{"compound": "monoclinic Eu5SiO4Cl6", "space_group": "C2/c, #15", "method": "r²SCAN", "gap slope with pressure [meV/GPa]": 62.0, "calculated gap slope with log volume [eV]": -2.65, "calculated least direct gap slope with log volume [eV]": -2.65, "log moment slope with log volume": 0.00, "hydrostatic bulk modulus [GPa]": 42.7}
{"compound": "C8H10N4OS2", "space_group": "P21", "method": "r2SCAN+rVV10", "gap slope with pressure [meV/GPa]": -129, "calculated gap slope with log volume [eV]": 1.63, "calculated least direct gap slope with log volume [eV]": 1.63, "hydrostatic bulk modulus [GPa]": 12.6}
{"compound": "trigonal CIPSe (CuInP2Se6)", "space_group": "P-31c, #163", "method": "r2SCAN+rVV10", "gap slope with pressure [meV/GPa]": -5.0, "calculated gap slope with log volume [eV]": 0.13, "calculated least direct gap slope with log volume [eV]": -0.03, "hydrostatic bulk modulus [GPa]": 26.1}
{"compound": "triclinic PtC10N2H8Cl2F2", "space_group": "P-1, #2", "method": "r2SCAN+rVV10", "gap slope with pressure [meV/GPa]": -37.8, "calculated gap slope with log volume [eV]": 0.49, "calculated least direct gap slope with log volume [eV]": 0.27, "hydrostatic bulk modulus [GPa]": 12.9}
{"compound": "tetragonal WCrSr2O6", "space_group": "I4/mmm, #139", "method": "r2SCAN+U", "gap slope with pressure [meV/GPa]": -11.8, "calculated gap slope with log volume [eV]": 2.14, "calculated least direct gap slope with log volume [eV]": 1.96, "log moment slope with log volume": 0.33, "hydrostatic bulk modulus [GPa]": 182}
{"compound": "triclinic C6H6LaNO8S", "space_group": "P-1, #2", "method": "r2SCAN+rVV10", "gap slope with pressure [meV/GPa]": 5.9, "calculated gap slope with log volume [eV]": -0.22, "calculated least direct gap slope with log volume [eV]": -0.38, "hydrostatic bulk modulus [GPa]": 36.5}
{"compound": "monoclinic C12H8FeN2", "space_group": "P21/m, #11", "method": "r2SCAN+rVV10", "gap slope with pressure [meV/GPa]": -44.8, "calculated gap slope with log volume [eV]": 0.58, "calculated least direct gap slope with log volume [eV]": 0.53, "hydrostatic bulk modulus [GPa]": 13.0}
{"compound": "monoclinic Ir3Nb2MgSb3", "space_group": "Cc, #9", "method": "r²SCAN", "gap slope with pressure [meV/GPa]": -0.4, "calculated gap slope with log volume [eV]": 0.07, "calculated least direct gap slope with log volume [eV]": -0.17, "hydrostatic bulk modulus [GPa]": 163}
{"compound": "tetragonal Cr2Ca3O7", "space_group": "I4/mmm, #139", "method": "r2SCAN+U", "gap slope with pressure [meV/GPa]": -4.6, "calculated gap slope with log volume [eV]": 0.78, "calculated least direct gap slope with log volume [eV]": 0.89, "log moment slope with log volume": 0.61, "hydrostatic bulk modulus [GPa]": 167}
{"compound": "C9H11NO5", "space_group": "P21", "method": "r2SCAN+rVV10", "gap slope with pressure [meV/GPa]": -116, "calculated gap slope with log volume [eV]": 1.72, "calculated least direct gap slope with log volume [eV]": 1.54, "hydrostatic bulk modulus [GPa]": 14.8}
{"compound": "orthorhombic NbCs3Te2S2", "space_group": "Fmm2, #42", "method": "r2SCAN+rVV10", "gap slope with pressure [meV/GPa]": -19.2, "calculated gap slope with log volume [eV]": 0.28, "calculated least direct gap slope with log volume [eV]": 0.04, "hydrostatic bulk modulus [GPa]": 14.4}
{"compound": "HgZnTe2", "space_group": "P-4m2", "method": "r2SCAN+rVV10", "gap slope with pressure [meV/GPa]": 72.6, "calculated gap slope with log volume [eV]": -3.46, "calculated least direct gap slope with log volume [eV]": -3.46, "hydrostatic bulk modulus [GPa]": 47.7}
{"compound": "cubic Ba2NF", "space_group": "Fd-3m, #227", "method": "r²SCAN", "gap slope with pressure [meV/GPa]": -33.8, "calculated gap slope with log volume [eV]": 1.81, "calculated least direct gap slope with log volume [eV]": 1.81, "hydrostatic bulk modulus [GPa]": 53.6}
{"compound": "monoclinic Li6AsS5I", "space_group": "Cc, #9", "method": "r²SCAN", "gap slope with pressure [meV/GPa]": -35.3, "calculated gap slope with log volume [eV]": 0.97, "calculated least direct gap slope with log volume [eV]": 0.97, "hydrostatic bulk modulus [GPa]": 27.6}
{"compound": "monoclinic CuLa4O7", "space_group": "C2/m, #12", "method": "r²SCAN", "gap slope with pressure [meV/GPa]": -0.7, "calculated gap slope with log volume [eV]": 0.09, "calculated least direct gap slope with log volume [eV]": -0.06, "log moment slope with log volume": 0.29, "hydrostatic bulk modulus [GPa]": 123}
{"compound": "monoclinic RhK3Cl6", "space_group": "P21/c, #14", "method": "r2SCAN+rVV10", "gap slope with pressure [meV/GPa]": 11.2, "calculated gap slope with log volume [eV]": -0.27, "calculated least direct gap slope with log volume [eV]": -0.23, "hydrostatic bulk modulus [GPa]": 24.2}
{"compound": "monoclinic La5O2NS4", "space_group": "C2/m, #12", "method": "r²SCAN", "gap slope with pressure [meV/GPa]": -10.5, "calculated gap slope with log volume [eV]": 0.84, "calculated least direct gap slope with log volume [eV]": 0.96, "hydrostatic bulk modulus [GPa]": 80.5}
{"compound": "cubic CuBi5S8", "space_group": "F-43m, #216", "method": "r2SCAN+rVV10", "gap slope with pressure [meV/GPa]": -12.7, "calculated gap slope with log volume [eV]": 0.79, "calculated least direct gap slope with log volume [eV]": 0.43, "hydrostatic bulk modulus [GPa]": 62.3}
{"compound": "SrGa2Te4", "space_group": "Cccm", "method": "r2SCAN+rVV10", "gap slope with pressure [meV/GPa]": -85.4, "calculated gap slope with log volume [eV]": 2.38, "calculated least direct gap slope with log volume [eV]": 1.68, "hydrostatic bulk modulus [GPa]": 27.8}
{"compound": "triclinic Al4Y4O11", "space_group": "P1, #1", "method": "r²SCAN", "gap slope with pressure [meV/GPa]": -1.6, "calculated gap slope with log volume [eV]": 0.29, "calculated least direct gap slope with log volume [eV]": 0.05, "hydrostatic bulk modulus [GPa]": 184}
{"compound": "monoclinic NbBaF7", "space_group": "P21/m, #11", "method": "r²SCAN", "gap slope with pressure [meV/GPa]": -1.7, "calculated gap slope with log volume [eV]": 0.07, "calculated least direct gap slope with log volume [eV]": -0.02, "hydrostatic bulk modulus [GPa]": 43.5}
{"compound": "cubic ordered Cd0.75Zn0.25O", "space_group": "P-43m, #215", "method": "r²SCAN", "gap slope with pressure [meV/GPa]": -0.4, "calculated gap slope with log volume [eV]": 0.05, "calculated least direct gap slope with log volume [eV]": 0.05, "hydrostatic bulk modulus [GPa]": 117}
{"compound": "C22H24N2O6", "space_group": "P-1", "method": "r2SCAN+rVV10", "gap slope with pressure [meV/GPa]": -147, "calculated gap slope with log volume [eV]": 2.15, "calculated least direct gap slope with log volume [eV]": 0.54, "hydrostatic bulk modulus [GPa]": 14.7}
{"compound": "rhombohedral Ce2SeF4", "space_group": "R-3m, #166", "method": "r2SCAN+U", "gap slope with pressure [meV/GPa]": -0.1, "calculated gap slope with log volume [eV]": 0.01, "calculated least direct gap slope with log volume [eV]": 0.72, "log moment slope with log volume": 0.03, "hydrostatic bulk modulus [GPa]": 99.8}
{"compound": "monoclinic ZnSrB2O5", "space_group": "C2, #5", "method": "r²SCAN", "gap slope with pressure [meV/GPa]": 54.6, "calculated gap slope with log volume [eV]": -3.46, "calculated least direct gap slope with log volume [eV]": -3.41, "hydrostatic bulk modulus [GPa]": 63.3}
{"compound": "SrGa2S4", "space_group": "Cccm", "method": "r²SCAN", "gap slope with pressure [meV/GPa]": -10.8, "calculated gap slope with log volume [eV]": 0.41, "calculated least direct gap slope with log volume [eV]": 0.06, "hydrostatic bulk modulus [GPa]": 37.7}
{"compound": "rhombohedral ZnRb4Sb2", "space_group": "R-3m, #166", "method": "r2SCAN+rVV10", "gap slope with pressure [meV/GPa]": 158, "calculated gap slope with log volume [eV]": -2.05, "calculated least direct gap slope with log volume [eV]": -2.38, "hydrostatic bulk modulus [GPa]": 13.0}
{"compound": "NaZn(OH)3", "space_group": "P42bc", "method": "r²SCAN", "gap slope with pressure [meV/GPa]": 46.7, "calculated gap slope with log volume [eV]": -1.81, "calculated least direct gap slope with log volume [eV]": -2.60, "hydrostatic bulk modulus [GPa]": 38.8}
{"compound": "trigonal RuRhCaO6", "space_group": "P-31c, #163", "method": "r²SCAN", "gap slope with pressure [meV/GPa]": -11.0, "calculated gap slope with log volume [eV]": 1.02, "calculated least direct gap slope with log volume [eV]": 0.83, "log moment slope with log volume": 0.57, "hydrostatic bulk modulus [GPa]": 92.8}
{"compound": "monoclinic titanium trifluoride (TiF3)", "space_group": "C2/c, #15", "method": "r2SCAN+U", "gap slope with pressure [meV/GPa]": 88.5, "calculated gap slope with log volume [eV]": -0.96, "calculated least direct gap slope with log volume [eV]": -2.06, "log moment slope with log volume": 0.06, "hydrostatic bulk modulus [GPa]": 10.8}
{"compound": "tetragonal barium gadolinium niobate (Ba2GdNbO6)", "space_group": "I4/m, #87", "method": "r²SCAN", "gap slope with pressure [meV/GPa]": -3.5, "calculated gap slope with log volume [eV]": 0.48, "calculated least direct gap slope with log volume [eV]": 0.34, "log moment slope with log volume": 0.02, "hydrostatic bulk modulus [GPa]": 140}
{"compound": "hexagonal magnesium boron nitride (Mg3BN3)", "space_group": "P63/m, #176", "method": "r²SCAN", "gap slope with pressure [meV/GPa]": 35.5, "calculated gap slope with log volume [eV]": -4.98, "calculated least direct gap slope with log volume [eV]": -4.63, "hydrostatic bulk modulus [GPa]": 140}